Computed values

[vdW-DF2] PtTiS4 in P-3m1: N(E) within ~0.4 eV of E_F = 0.203 states/eV per atom
[DFT-LDA] IrRuMo3W3 in R3, substitutional platinum on the iridium site (Pt(Ir)), 1 out of 4: N(E) within ~0.4 eV of E_F = 1.021 states/eV per atom
[HSEsol] Ni3Pt4Co3Fe6 in Cmmm: N(E) within ~0.4 eV of E_F = 0.247 states/eV per atom, spin polarization ratio near the Fermi energy = -38.06 %, largest local magnetic moment (spin contribution) = 3.447 μ_B
[r2SCAN meta-GGA] luzonite (Cu3AsS4), substitutional mercury on the copper site (Hg(Cu)) (site 1 of 2), 1 out of 15: N(E) within ~0.4 eV of E_F = 0.216 states/eV per atom
[DFT-LDA] Cr3Mo5N8 in P3m1: N(E) within ~0.4 eV of E_F = 0.557 states/eV per atom
[rev-vdW-DF2] Zn4Sc3Si2 in P31m, substitutional germanium on the silicon site (Ge(Si)), 1 out of 6: N(E) within ~0.4 eV of E_F = 0.389 states/eV per atom
[r2SCAN meta-GGA] Ta3MnGa2C2 in P3m1, Mo substituting for Ta (site 2 of 3), 1 in 12: N(E) within ~0.4 eV of E_F = 0.338 states/eV per atom, spin polarization ratio near the Fermi energy = -18.66 %, largest local magnetic moment (spin contribution) = 3.028 μ_B
[DFT-LDA] Sc6SiSe5 in C2/m: N(E) within ~0.4 eV of E_F = 0.482 states/eV per atom
[HSE06 hybrid DFT] Al4Ni2MoNb in P-4m2: N(E) within ~0.4 eV of E_F = 0.624 states/eV per atom
[r2SCAN meta-GGA] BiAg5Mg4 in P4/mmm, substitutional tin on the bismuth site (Sn(Bi)), 1 out of 4 (remark: doubtful): N(E) within ~0.4 eV of E_F = 0.251 states/eV per atom
[r²SCAN+D3(BJ)] epsilon-titanium monoxide: N(E) within ~0.4 eV of E_F = 0.171 states/eV per atom
[DFT (PBEsol)] AlZn3La2Ge4 in P-4m2, substitutional cadmium on the zinc site (Cd(Zn)) (5-fold site), Cd doping level: 16.7% (remark: doubtful): N(E) within ~0.4 eV of E_F = 0.438 states/eV per atom
[OFR2] Si7C in Pm: N(E) within ~0.4 eV of E_F = 0.087 states/eV per atom
[r2SCAN meta-GGA] MoZrSi in Fmmm: N(E) within ~0.4 eV of E_F = 0.509 states/eV per atom
[DFT (PBEsol)] In3Ni2 in P-3m1, substitutional yttrium on the indium site (Y(In)) (6-fold site), Y doping level: 16.7%: N(E) within ~0.4 eV of E_F = 0.405 states/eV per atom
[HSE06 hybrid DFT] Cu3Ag2Pt in Pmmm, substitutional zinc on the silver site (Zn(Ag)), 1 out of 12: N(E) within ~0.4 eV of E_F = 0.244 states/eV per atom
[HSE06 hybrid DFT] D024 TiPt3 in P63/mmc, Cd substituting for Pt (site 2 of 2), 8.33% Cd: N(E) within ~0.4 eV of E_F = 0.373 states/eV per atom
[r²SCAN+D3(BJ)] InZn2Au2 in P4/mbm, neutral indium antisite on the zinc site (In(Zn)), supercell of 30 atoms: N(E) within ~0.4 eV of E_F = 0.302 states/eV per atom
[rVV10] Ge3Bi2S6 in R3m: N(E) within ~0.4 eV of E_F = 0.217 states/eV per atom
[r²SCAN+rVV10] Al5CuNi6 in C2/m: N(E) within ~0.4 eV of E_F = 0.510 states/eV per atom
[HSE03] rock-salt tantalum carbide: N(E) within ~0.4 eV of E_F = 0.268 states/eV per atom
[r2SCAN meta-GGA] Ni6Fe in I4/mmm, substitutional lithium on the nickel site (Li(Ni)) (site 3 of 3), Li doping level: 8.33%: N(E) within ~0.4 eV of E_F = 0.901 states/eV per atom, spin polarization ratio near the Fermi energy = -67.50 %, net spin magnetization integrated over the cell = 12.66 μ_B, largest local magnetic moment (spin contribution) = 2.877 μ_B
[r²SCAN+SOC] AuVTi2 in Ama2: N(E) within ~0.4 eV of E_F = 0.905 states/eV per atom
[optB86b-vdW] Al5W2Ti in P4/mmm, neutral aluminum antisite on the tungsten site (Al(W)) (next to 12 Al), supercell of 32 atoms: N(E) within ~0.4 eV of E_F = 0.542 states/eV per atom
[r2SCAN meta-GGA] NiRu5 in R32, substitutional copper on the nickel site (Cu(Ni)), 1 out of 4: N(E) within ~0.4 eV of E_F = 0.944 states/eV per atom
[HSE06 hybrid DFT] In5Rh2 in C2/m, neutral indium monovacancy (V(In)) (14-fold site), supercell of 28 atoms: N(E) within ~0.4 eV of E_F = 0.262 states/eV per atom
[vdW-DF-C09] InTi4GeC2 in P-6m2, neutral indium monovacancy (V(In)), supercell of 32 atoms: N(E) within ~0.4 eV of E_F = 0.523 states/eV per atom
[r2SCAN meta-GGA] Pt5S5Se3Te2 in P3m1, substitutional bismuth on the selenium site (Bi(Se)) (site 1 of 3), 1 out of 9: N(E) within ~0.4 eV of E_F = 0.285 states/eV per atom
[DFT (PBEsol)] Ga8Pd4Y in I4/mmm, substitutional tin on the gallium site (Sn(Ga)) (14-fold site), Sn doping level: 12.5%: N(E) within ~0.4 eV of E_F = 0.343 states/eV per atom
[rVV10] Hf3ZrSe6Te2 in P2/m, neutral Hf-on-Te antisite, 24-atom cell: N(E) within ~0.4 eV of E_F = 0.437 states/eV per atom
[HSE06 hybrid DFT] Sr2Zn3SnGe4 in P-4m2, neutral Zn-on-Ge antisite (site 1 of 3), 30-atom cell: N(E) within ~0.4 eV of E_F = 0.230 states/eV per atom
[DFT (PBEsol)] dihafnium silicide (Hf2Si) in I4/mcm, substitutional lithium on the hafnium site (Li(Hf)), 1 out of 16: N(E) within ~0.4 eV of E_F = 0.611 states/eV per atom